freestanding AlN thin film with (0001) orientation and 7 cation layers derived from the wurtzite structure (P63mc), 2×2 cell, with 3 × (OH⁻ added on the positive face and H⁺ added on the negative face), doped with 1 In for Al per 33 Å² cell, dopants in the middle layers / one-shot HSE06 on r2SCAN+rVV10 orbitals and geometries (remark: not checked against measurements) / solution energy (taking up wurtzite InN and giving off wurtzite AlN): 0.770 eV per In
a-InGaZnO (In:Ga:Zn = 1:1:4), Zn atom (bonded to 4 O at 1.99 to 2.01 Å), defect-free, quenched sample 5 / r2SCAN with semicore states (remark: such values missed their lab check; a learned potential made the glass) / ⁶⁷Zn quadrupolar coupling constant C_Q: -16.4 MHz
the gas-phase protolysis MoCl2F3 + HF → MoClF4 + HCl / PW6B95-D3(BJ)//ωB97X-D3(BJ) (remark: the same calculation in ωB97M-V missed its lab check on transition metals' reaction enthalpies) / enthalpy of reaction at 298 K: -3.5 kJ/mol
HfHI₃···GeH₃I product complex formed by gas-phase ligand exchange between HfI₄ and GeH₄, singlet / r2SCAN-D4//ωB97X-D3(BJ) (remark: not checked against measurements) / 298 K enthalpy referenced to the isolated reactants: 97.9 kJ/mol
thermal ALD of Ir on Ir(100) from Ir(EtCp)(chd), then NH3, doses: 10 Pa for 2 s then 100 Pa for 10 s, with 5 s purges, chd: 1,3-cyclohexadiene / a mean-field microkinetic model on rev-vdW-DF2 (worse than guessing on published processes) (remark: this model missed its lab check; the model has no sink for the precursor's carbon, so any that stays limits growth; self-limited growth) / net number of Ir atoms deposited per unit area per cycle at 400 °C: 0.54 atoms/nm²
aqueous oxidation of the Si-H bond of SiH(CH3)2-H (a cluster model of hydrogen-rich SiC or SiCO) by peracetic acid, 3 further explicit waters, etchant at 1 mol/L, one-step oxidation / ωB97M-V/C-PCM//B3LYP-D4 (remark: this method missed its lab check) / ΔGRC relative to isolated reactants (T = 25 °C): 33.1 kJ/mol / Gibbs energy ΔG of the post-reactive complex relative to the reactants at infinite separation (25 °C): -411.9 kJ/mol
monoclinic HfO₂ (-111) surface after fluorination (18.3 × 10¹⁴ F atoms/cm²), surface F atom (bonded to Hf; 0.5 Å below the adsorbate-free surface's top heavy atom) beside intact adsorbed EtCOOH, coverage 0.76 per nm² / r2SCAN ΔSCF on r2SCAN+rVV10 geometries (remark: its lab check passed, but had no case like this; the surface is metastable, as it has a lower form; a bond of the surface opens) / F 1s BE (vs. E_vac of the adsorbate-free surface, one-point calibration to experiment): 691.17 eV
Ga₂O₃ (amorphous), nearest metal to an H on metal at interstitial H (charge -1) / LAK on r2SCAN geometries (remark: such values missed their lab check; a learned potential made the glass; some sites aren't minima in HSE06; some sites include a lasting rearrangement of the glass; most sites probably have a lower form) / site-averaged magnitude of the ⁷¹Ga NMR quadrupolar coupling C_Q (33 such Ga sites): 24.6 MHz / min abs(C_Q) of ⁷¹Ga for 33 sites with Ga as that atom: 6.8 MHz / largest absolute ⁷¹Ga NQCC (C_Q) across 33 sites where that atom is Ga: 46.3 MHz / 1σ spread in the absolute ⁷¹Ga quadrupole coupling constant C_Q across 33 sites where the atom is Ga: 9.6 MHz / mean magnitude of the ⁷¹Ga quadrupole coupling constant C_Q over the 18 sites bonded to 3 O and 1 H: 24.4 MHz / mean magnitude of the ⁷¹Ga quadrupole coupling constant C_Q over the 12 sites bonded to 4 O and 1 H: 25.5 MHz
Mg at the Σ7 (111) twist grain boundary in fcc Cu, one solute atom per 1.16 nm² / DFT-r2SCAN (remark: not checked against measurements) / surface segregation energy from a substitutional site in bulk Cu, solute at its most stable site on either fracture surface (negative if bound): -0.60 eV
(101) surface of α-cristobalite SiO₂ with 4.9 Q³ silanols per nm², reaction O-H* + O-AlMe(OiPr)* → (O)2Al(OiPr)* + CH4 (later ligand exchange; following O-H* + AlMe2(OiPr) → O-AlMe(OiPr)* + CH4; the grafted Al is bonded to one O and one OH of the surface), 1.63 nm² cell / rev-vdW-DF2//r2SCAN+rVV10 (remark: r2SCAN+rVV10 missed its lab check on barriers) / barrier height ΔE‡: 0.82 eV / transition-state energy relative to the adsorbed products: 1.48 eV
short-circuited CoSi₂(001)/Hf₀.₅Zr₀.₅O₂(001)/CoSi₂(001) capacitor with a ferroelectric Pca2_1 film and Si-terminated electrodes, 8 cation planes thick, ordered alloy, fluorite-type CoSi2 strained to fit the film, abrupt single-domain model, polarization counted from cubic fluorite, with 1/2 N added for each outermost cation at its top interface, polarized away from the top interface / HSE06 band edges on the r2SCAN+rVV10 line-up (remark: this method missed its lab check; the electrode is strained by up to 5.1%) / electron barrier height for polarization directed away from the interface: 1.62 eV / conduction-band offset from the electrode Fermi level (P toward the interface): 1.95 eV / hole barrier height for polarization directed away from the interface: 4.12 eV / hole barrier Φh at the interface with positive bound polarization charge: 3.78 eV
reaction Mo(cyclo[CCHCHCHCH])(Cp)* → Mo(Cp)* + cyclo[CCHCHCHCH]* on Mo/N-terminated β-Mo2N(001) / harmonic transition-state theory on optB88-vdW//rev-vdW-DF2 (remark: the same calculation in rev-vdW-DF2 missed its lab check on barriers; an adsorbate's ring lies on the surface, and has nearly left its metal; the saddle has no imaginary mode on a rigid slab; the barrier may be too low, as DFT didn't follow the whole path; the barrier may be far too high, as the path may not begin at the reactant's lowest pose) / log10 kf(200 °C) in s⁻¹: -0.2 / log10 kf(300 °C) in s⁻¹: 2.3 / log10 kf(400 °C) in s⁻¹: 4.0